First-principles data

formula & space group & case & method & average nearest-neighbor distance ⟨dNN⟩ [Å] & film thickness (nucleus to nucleus) [Å] & minimum distance between any two atoms [Å] \\
\hline
(0 0 1)-oriented Al2 Co1 Y1 surface & Cmcm & 7.0 Å film & DFT-r2SCAN & 2.470 & 5.908 & 2.352 \\